Computed values

At the DFT-PBEsol level, Ca2SrZr2O7 in I4/mmm shows a volume of 14.1 Å³ per atom.

According to mBEEF, Cs$_2$RbCl$_3$ in #164 has a volume of 41.6 Å³ per atom.

According to MACE-MPA-0 (machine-learned potential), PbSn$_3$Te$_2$Se$_2$ in #65 has a volume of 31.1 Å³ per atom.

At the optB88-vdW level, NaRa$_2$O$_6$Br in #225 ((001) plane strained biaxially by -1.5%) shows a volume of 14.5 Å³ per atom.

At the DFT-r2SCAN level, Nb$_5$VMo$_2$ in #5 (-3% strain applied along the [100] axis) shows a volume of 16.7 Å³ per atom.

According to EAM (force field), Ta2CoAl3 in R-3m (-0.5% uniaxial strain along [11-20]) (remark: doubtful: it relaxed to a cell whose proportions differ from the given one's by over 8%) has a volume of 16.0 Å³ per atom.

At the DFT-r2SCAN level, BaCaPdO$_4$ in #10 shows a volume of 16.6 Å³ per atom.

According to r²SCAN+D3(BJ), GeScSbSe in #156 has a volume of 30.0 Å³ per atom.

According to optB88-vdW, Y$_2$PTe in #166 has a volume of 25.8 Å³ per atom.

According to DFT-r2SCAN, RuAl2 in Fddd (+1.5% uniaxial strain along [010]) has a volume of 13.9 Å³ per atom.

According to AM05, Rb3KNa4S4 in I4mm has a volume of 27.6 Å³ per atom.

At the GAM level, Ga5AlP2As4 in R3 (+3.6% uniaxial strain along [1-100]) shows a volume of 23.8 Å³ per atom.